First-principles data

Calculations on a surface F atom (bonded to Hf; 1.7 Å below the adsorbate-free surface's top heavy atom) beside intact adsorbed AsH3 on amorphous HfO2 with 6.7 F atoms/nm² (coverage 0.84 per nm²) with r2SCAN+rVV10 (remark: one small patch, and a learned potential made the glass; the surface is metastable, as it has a lower form; a bond of the surface opens) yield a bond length F-Hf of 1.96 Å.